Calculated properties

According to r2SCAN's bands fitted to HSE06's (with spin-orbit coupling), GeO4Si (P3121, no. 152) (temperature: 600, bands: hse06, carriers: electrons, doping: 19) has an E_CBM − E_VBM of the bands used (HSE06+SOC) of 6.45 eV. At the DD-RSH-CAM with spin-orbit coupling level, BaIn2Te4 (Cccm, no. 66) shows a calculated band gap of 1.7 eV. At the r2SCAN+U level, the (001) surface of BaMo4O8(PO4)2 (I-42m) shows a surface formation energy of 0.2 J/m^2. According to DFT-r2SCAN, Hf2IrGe (P21/m) has an atomic volume of 19 Å³ per atom. According to DFT-r2SCAN, O8SiTi3 (P-43m, no. 215) has an atomic volume of 9 Å³ per atom. At the r2SCAN+rVV10 level, Mg3In2Se6 (R-3m) shows a shear modulus of 20 GPa and a Young's modulus of 51 GPa. According to Boltzmann equation in r2SCAN+rVV10, BaS4Sn3 (Pm, no. 6) has a relative coherence contribution to the lattice thermal conductivity at 300 K (BTE, r2SCAN) of 13.81 %, a ratio of maximum to minimum directional lattice thermal conductivity at 300 K from the Boltzmann transport equation with the r2SCAN functional of 1.68, a r2SCAN BTE phonon thermal conductivity κ_ph in the direction of poorest heat conduction at 300 K of 0.91 W m⁻¹ K⁻¹, a mean relative spectral width of the phonon modes at 300 K from Boltzmann transport theory at the r²SCAN level of 5.38 % and an average κ_lat (r2SCAN+vdW, 300 K) of 1.16 W m⁻¹ K⁻¹. According to r2SCAN+rVV10, GaMg7 (P4/mmm, no. 123) has a magnetization M of 0.0 Bohr magnetons per atom. According to DFT-r2SCAN, YTa2Os3 (P4/mmm) has an atomic volume of 17 Å³ per atom. At the DFT-r2SCAN level, MnTa2O6 (P42/mnm) shows a shear modulus of 90 GPa and a Young's modulus of 233 GPa. At the DFT-HSE06 level, ZnBe2Te3 (Cc) shows a lattice thermal conductivity (LTC) along the highest-LTC direction, HSE06-BTE, 300 K of 19.01 W m⁻¹ K⁻¹. At the DFT-HSE06 level, As4MgSi2Zn (I-4, no. 82) shows a calculated E_g (direct) of 1.81 eV. At the DFT-r2SCAN level, FeNi2B (Pnma) shows a B_0 of 225 GPa. According to DFT-r2SCAN, Hg3GeO4 (P1) (gap: HSE06, wavelength: 589, thickness: 500) has a calculated Kane energy E_P of the lowest direct interband transition of 0.51 eV. According to DFT-r2SCAN, Ba2P2Se6 (P21/c, no. 14) has a mass per unit volume of 4.54 g/cm³, an energy relative to the most stable decomposition products of -71 meV/atom and an atomization energy per atom of 3.81 eV atom⁻¹. According to DFT-HSE06, As2Ga2O7Sr (R32, no. 155) has a calculated E_g (direct) of 5.52 eV and a bandgap calculated with spin–orbit coupling (SOC) of 5.37 eV. According to a fit to the RPA's screening (on r2SCAN's bands), Nowotny–Juza AsLiZn has an inverse screening length of 1.21 Å⁻¹. At the Meep, on r2SCAN level, As3Mo2P (Cm, no. 8) (gap: HSE06) shows a reticle-induced offset in best focus between two pitches of 8.9 nm and a contrast of the reticle's dense line/space pattern of 91.8 %. At the r2SCAN with independent particles and HSE06's gap level, MgP2 (Pna21, no. 33) (gap: HSE06, wavelength: 589, thickness: 500) shows a difference in optical absorption threshold between polarizations of 0.14 eV, an α(589 nm) of 0.00 per μm, a theoretical maximum solar cell efficiency for a film 500 nm thick of 13.3 % and an IPA optical dielectric constant of 6.80. According to DFT-r2SCAN, the (110) surface of In4LaNi (Cmcm, no. 63) (spin polarisation off) has a surface formation energy of 0.9 J/m^2. According to DFT-r2SCAN, As4Ba3Si2 (C2/c, no. 15) has a LTC in the direction of easiest heat flow at 300 K from the phonon Boltzmann equation at the r2SCAN level of 1.41 W m⁻¹ K⁻¹ and a κ_L(isotopically pure)/κ_L(natural) − 1 (r2SCAN, 300 K) of 0.7 %. According to r2SCAN, with a whole hole, BiF8NaPd2 (I422, no. 97) (element: F, hole: whole) has a F K-edge energy at the first inflection point (full core hole) of 683.6 eV, an energy of the first absorption maximum at the fluorine K edge in the full-core-hole (FCH) approximation of 684.0 eV, a F K-edge XANES first-peak cross section (full core hole) of 0.329 Mb and an energy of the strongest F K-edge peak (full core hole) of 691.7 eV. According to RPBE against the same structure relaxed again, CsCl-type AuCs (compare: structure) has a RPBE energy relative to the lower-energy structure reported for its trial of 8 meV/atom. According to r2SCAN+rVV10, the (111) surface of DyKSe4 (P4/nbm, no. 125) has a surface formation energy of 0.6 J/m^2. At the DFT-HSE06 level, orthorhombic ZnSiN2 (Pna21) shows an E_f of -0.9 eV atom⁻¹. According to DFT-HSE06, wurtzite MgO (P63mc) has an E_f of -2.7 eV atom⁻¹. When MgO (Fm-3m) is measured, the formation enthalpy is -602 kJ/mol, or -3.12 eV/atom (298 K). According to DFT-r2SCAN, C3Cr2Nb2 (C2/m, no. 12) has a mass per unit volume of 6.95 g/cm³, an energy relative to the most stable decomposition products of -6 meV/atom, an atomization energy per atom of 6.47 eV atom⁻¹ and a total DOS at the Fermi energy of 0.30 per eV per atom. According to DFT-r2SCAN, LaN2Th (R-3m, no. 166) has a magnetization M of 0.0 Bohr magnetons per atom. According to r2SCANh, Li3SbSe4 (Pmn21) has an ε_s of 7. At the DFT-HSE06 level, CoHo3O6 (R-3, no. 148) (temperature: 300) shows a κ_L along c at 300 K (HSE06, phonon BTE) of 8.97 W m⁻¹ K⁻¹. At the optB88-vdW level, InScTe3 (R3m, no. 160) shows a mass per unit volume of 5.37 g/cm³ and an energy relative to the most stable decomposition products of 14 meV/atom. At the Boltzmann equation in r2SCAN level, P4RuSi4 (P1, no. 1) shows a relative coherence contribution to the lattice thermal conductivity at 300 K (BTE, r2SCAN) of 0.15 %, a ratio of maximum to minimum directional lattice thermal conductivity at 300 K from the Boltzmann transport equation with the r2SCAN functional of 1.15, a r2SCAN phonon thermal conductivity κ_ph in the direction of poorest heat conduction at 300 K of 38.0 W m⁻¹ K⁻¹, a mean relative spectral width of the phonon modes at 300 K from Boltzmann transport theory at the r²SCAN level of 0.27 % and an average lattice thermal conductivity at 300 K from the Boltzmann transport equation with r2SCAN of 40.80 W m⁻¹ K⁻¹.